Computed values

Crystal	Symmetry	Case	Method	Remark	Result
TlAlGeS3	P21/m	Mg on Al's site	r2SCAN with HSE06 band edges	-	(0/1-) defect level above the top of the valence band 0.01 eV; (0/1-) defect level below the bottom of the conduction band 1.10 eV
tetragonal AlGaP₂	P4̄m2	P vacancy (V_P)	DD-RSH-CAM	further charges may be stable	(3+/1+) defect level above the top of the valence band 0.32 eV; (3+/1+) defect level below the bottom of the conduction band 2.07 eV; (1+/1-) defect level above the top of the valence band 1.59 eV; (1+/1-) defect level below the bottom of the conduction band 0.81 eV
Ba3HfF10	Cmcm	S on F's site, site 8g at 0.16 0.6 0.25	r2SCAN with HSE06 band edges	further charges may be stable	(0/1-) defect level above the top of the valence band 4.43 eV; (0/1-) defect level below the bottom of the conduction band 4.52 eV
wurtzite zinc oxide	-	H–Si complex (Hᵢ–Si_Zn)	HSE06	-	(3+/1+) defect level above the top of the valence band 2.28 eV; (3+/1+) defect level below the bottom of the conduction band 0.25 eV
zinc blende boron phosphide	F4̄3m	P vacancy (V_P)	r2SCAN with HSE06 band edges	further charges may be stable	(1+/1-) defect level above the top of the valence band 0.88 eV; (1+/1-) defect level below the bottom of the conduction band 1.08 eV; (1-/2-) defect level above the top of the valence band 1.49 eV; (1-/2-) defect level below the bottom of the conduction band 0.47 eV
monoclinic Al₆NaRb₂F₂₁	C2	F vacancy (V_F), multiplicity 4, Wyckoff letter c, fractional position 0.14, 0.72, 0.12	HSE06	By its imaginary polar vibration the perfect crystal would distort at 0 K, and these numbers are for the undistorted form	(1+/0) defect level above the top of the valence band 7.38 eV; (1+/0) defect level below the bottom of the conduction band 2.19 eV; (0/1-) defect level above the top of the valence band 8.24 eV; (0/1-) defect level below the bottom of the conduction band 1.33 eV
triclinic InZn₃CuS₅	P1	In vacancy (V_In), site at 0.5 0.06 0.8, multiplicity 1, Wyckoff letter a	HSE06	further charges may be stable	(1+/1-) defect level above the top of the valence band 0.60 eV; (1+/1-) defect level below the bottom of the conduction band 1.58 eV; (1-/2-) defect level above the top of the valence band 0.99 eV; (1-/2-) defect level below the bottom of the conduction band 1.18 eV; (2-/3-) defect level above the top of the valence band 1.44 eV; (2-/3-) defect level below the bottom of the conduction band 0.74 eV
wurtzite gallium nitride	-	C–B complex (C_Ga–B_Ga)	r²SCAN	-	(2+/1+) defect level above the top of the valence band 0.08 eV